DFT results

## gaseous Cu(hfac), name: (hexafluoroacetylacetonato)copper
ωB97M-V//ωB97X-D3(BJ) results
remark: not checked against measurements
electron affinity at the fixed neutral geometry: 0.91 eV
electron affinity (adiabatic): 1.50 eV
anion VDE: 1.91 eV

## gaseous RhHCl, name: chlorohydridorhodium
B2GP-PLYP-D3(BJ)//ωB97X-D3(BJ) results
remark: not checked against measurements; spin-contaminated
electron affinity at the fixed neutral geometry: 1.44 eV

## gaseous Mo(NtBu)2H, name: bis(tert-butylimido)hydridomolybdenum
r2SCAN-D4//ωB97X-D3(BJ) results
remark: not checked against measurements; lacks the spin-orbit correction
electron affinity at the fixed neutral geometry: 0.75 eV

## gaseous NbI, name: niobium monoiodide
r2SCAN-D4//ωB97X-D3(BJ) results
remark: not checked against measurements; probably a little low, as the bonds to iodine come out too short
electron affinity at the fixed neutral geometry: 1.24 eV

## gaseous ZrI2, name: zirconium diiodide
CCSD(T)//ωB97X-D3(BJ) results
remark: not checked against measurements; probably a little low, as the bonds to iodine come out too short
electron affinity at the fixed neutral geometry: 1.58 eV

## gaseous Cu(OMe)2, name: dimethoxocopper
B2GP-PLYP-D3(BJ)//ωB97X-D3(BJ) results
remark: not checked against measurements; the double hybrid and the other functionals disagree
electron affinity at the fixed neutral geometry: 3.06 eV
electron affinity (adiabatic): 3.33 eV

## gaseous (CF3)2CO, name: hexafluoroacetone
CCSD(T)//ωB97X-D3(BJ) results
remark: not checked against measurements
electron affinity at the fixed neutral geometry: 0.42 eV
anion VDE: 1.95 eV

## gaseous CuCl(NH3), name: amminechlorocopper
B2GP-PLYP-D3(BJ)//ωB97X-D3(BJ) results
remark: not checked against measurements
electron affinity at the fixed neutral geometry: 0.26 eV
electron affinity (adiabatic): 0.31 eV
anion VDE: 0.30 eV

## gaseous Ni(PF3), name: (trifluorophosphine)nickel
PBE0-D3(BJ)//ωB97X-D3(BJ) results
remark: not checked against measurements
electron affinity at the fixed neutral geometry: 0.71 eV
electron affinity (adiabatic): 0.83 eV
anion VDE: 0.95 eV

## gaseous CHBr, name: bromomethylene
B2GP-PLYP-D3(BJ)//ωB97X-D3(BJ) results
remark: not checked against measurements; a ground state's spin is unsure
electron affinity at the fixed neutral geometry: 1.19 eV
electron affinity (adiabatic): 1.48 eV

## gaseous CHI, name: iodomethylene
ωB97M-V//ωB97X-D3(BJ) results
remark: not checked against measurements; a ground state's spin is unsure
electron affinity at the fixed neutral geometry: 1.44 eV
electron affinity (adiabatic): 1.69 eV

## gaseous RuO2I2, name: diiododioxoruthenium
CCSD(T)//ωB97X-D3(BJ) results
remark: not checked against measurements; probably a little low, as the bonds to iodine come out too short
electron affinity at the fixed neutral geometry: 2.55 eV
anion VDE: 3.10 eV

## gaseous CuF, name: copper monofluoride
PBE0-D3(BJ)//ωB97X-D3(BJ) results
remark: not checked against measurements
electron affinity at the fixed neutral geometry: 1.31 eV
electron affinity (adiabatic): 1.33 eV
anion VDE: 1.45 eV

## gaseous FeCp(SiH3)(CO), name: carbonyl(cyclopentadienyl)(silyl)iron
B2GP-PLYP-D3(BJ)//ωB97X-D3(BJ) results
remark: not checked against measurements; spin-contaminated
electron affinity at the fixed neutral geometry: 0.66 eV
electron affinity (adiabatic): 1.20 eV
anion VDE: 1.29 eV

## gaseous NbI3, name: niobium triiodide
PBE0-D3(BJ)//ωB97X-D3(BJ) results
remark: not checked against measurements; probably a little low, as the bonds to iodine come out too short
electron affinity at the fixed neutral geometry: 2.27 eV
anion VDE: 2.66 eV

## gaseous IrO, name: iridium monoxide
PBE0-D3(BJ)//ωB97X-D3(BJ) results
remark: not checked against measurements; includes a large, rough spin-orbit shift; a ground state's spin is unsure
electron affinity at the fixed neutral geometry: 1.97 eV
electron affinity (adiabatic): 1.97 eV

## gaseous Ni(MeCp)(OH), name: hydroxo(methylcyclopentadienyl)nickel
PBE0-D3(BJ)//ωB97X-D3(BJ) results
remark: not checked against measurements; the double hybrid and the other functionals disagree
electron affinity at the fixed neutral geometry: 0.49 eV
electron affinity (adiabatic): 0.90 eV
anion VDE: 1.48 eV

## gaseous CBr2, name: dibromomethylene
r2SCAN-D4//ωB97X-D3(BJ) results
remark: not checked against measurements
electron affinity at the fixed neutral geometry: 1.67 eV
electron affinity (adiabatic): 2.09 eV
anion VDE: 2.30 eV

## gaseous MoCl(PMe3), name: chloro(trimethylphosphine)molybdenum
CCSD(T)//ωB97X-D3(BJ) results
remark: not checked against measurements; spin-contaminated
electron affinity at the fixed neutral geometry: 0.40 eV

## gaseous Nb(OH)2, name: dihydroxoniobium
CCSD(T)//ωB97X-D3(BJ) results
remark: not checked against measurements; spin-contaminated
electron affinity at the fixed neutral geometry: 0.45 eV
electron affinity (adiabatic): 0.49 eV
anion VDE: 0.48 eV

## gaseous Ir(CO)(NH3), name: ammine(carbonyl)iridium
PBE0-D3(BJ)//ωB97X-D3(BJ) results
remark: not checked against measurements; includes a large, rough spin-orbit shift
electron affinity at the fixed neutral geometry: 0.38 eV
electron affinity (adiabatic): 0.52 eV
anion VDE: 0.56 eV

## gaseous YBr, name: yttrium monobromide
B2GP-PLYP-D3(BJ)//ωB97X-D3(BJ) results
remark: not checked against measurements; spin-contaminated
electron affinity at the fixed neutral geometry: 0.43 eV

## gaseous RuI4, name: ruthenium tetraiodide
CCSD(T)//ωB97X-D3(BJ) results
remark: not checked against measurements; probably a little low, as the bonds to iodine come out too short
electron affinity at the fixed neutral geometry: 2.99 eV

## gaseous Ir(CO)(CNMe), name: carbonyl(methyl isocyanide)iridium
CCSD(T)//ωB97X-D3(BJ) results
remark: not checked against measurements; includes a large, rough spin-orbit shift
electron affinity at the fixed neutral geometry: 0.65 eV

## gaseous MoCp2Br, name: bromobis(cyclopentadienyl)molybdenum
ωB97M-V//ωB97X-D3(BJ) results
remark: not checked against measurements
electron affinity at the fixed neutral geometry: 0.79 eV
electron affinity (adiabatic): 1.12 eV
anion VDE: 1.41 eV

## gaseous TiBr, name: titanium monobromide
r2SCAN-D4//ωB97X-D3(BJ) results
remark: not checked against measurements
electron affinity at the fixed neutral geometry: 0.91 eV
electron affinity (adiabatic): 0.93 eV
anion VDE: 1.01 eV

## gaseous Co(NH2)2, name: diamidocobalt
PBE0-D3(BJ)//ωB97X-D3(BJ) results
remark: not checked against measurements; not a one-electron transition, so may not be a spectrum's first strong band
electron affinity at the fixed neutral geometry: 0.72 eV

## gaseous SnHI3, name: hydridotriiodotin
r2SCAN-D4//ωB97X-D3(BJ) results
remark: not checked against measurements; probably a little low, as the bonds to iodine come out too short
electron affinity at the fixed neutral geometry: 1.22 eV
anion VDE: 2.93 eV

## gaseous Mo(CO)(NO), name: carbonyl(nitrosyl)molybdenum
PBE0-D3(BJ)//ωB97X-D3(BJ) results
remark: not checked against measurements; the double hybrid and the other functionals disagree; a ground state's spin is unsure
electron affinity at the fixed neutral geometry: 1.17 eV
electron affinity (adiabatic): 1.21 eV

## gaseous CoClBr2, name: dibromochlorocobalt
PBE0-D3(BJ)//ωB97X-D3(BJ) results
remark: not checked against measurements; not a one-electron transition, so may not be a spectrum's first strong band
electron affinity at the fixed neutral geometry: 4.00 eV
anion VDE: 4.64 eV

## gaseous GaH2I, name: dihydridoiodogallium
CCSD(T)//ωB97X-D3(BJ) results
remark: not checked against measurements; probably a little low, as the bonds to iodine come out too short
electron affinity at the fixed neutral geometry: 0.41 eV
anion VDE: 1.82 eV

## gaseous Co(allyl)(CO)2, name: (allyl)dicarbonylcobalt
B2GP-PLYP-D3(BJ)//ωB97X-D3(BJ) results
remark: not checked against measurements
electron affinity at the fixed neutral geometry: -0.12 eV